Computed values

Calculations on the removal of one surface atom as CuF(g) on initially clean Cu(110) after adsorption of 8.4 F atoms per nm² (0.72 nm² cell) with rev-vdW-DF2//r2SCAN+rVV10 (remark: not checked against measurements; an upper bound) yield a ΔE_removal at the most favorable site found, with any ligands drawn from the surface of 3.30 eV. With r2SCAN+rVV10, we obtain for the removal of one surface atom as SiF(g) on one-OH-one-H-per-dimer Si(100)-(2×1) with all OH on the same side of the row, after 1.7 nm⁻² of the OH is displaced by F (1.18 nm² cell) (remark: not checked against measurements; an upper bound) a ΔE_removal at the most favorable site found, with any ligands drawn from the surface of 6.22 eV. Calculations on the removal of one surface atom as RuBr4(g) on clean RuAl(110) surface after uptake of 8.0 Br atoms/nm² (1.00 nm² cell) with r2SCAN+rVV10 (remark: not checked against measurements; an upper bound; r2SCAN+rVV10's magnetism here may be an artefact) yield a ΔE_removal at the most favorable site found, with any ligands drawn from the surface of 8.19 eV. With rev-vdW-DF2//r2SCAN+rVV10, we obtain for the removal of one surface atom as H2O(g) on hydroxylated anatase TiO2(001) with 4.7 × 10¹⁴ terminal OH cm⁻² and 6.2 × 10¹⁴ adsorbed HF cm⁻² (1.28 nm² cell) (remark: not checked against measurements; a rebuilt layer, which a real surface needn't reach; an upper bound) a ΔE_removal at the most favorable site found, with any ligands drawn from the surface of 0.85 eV.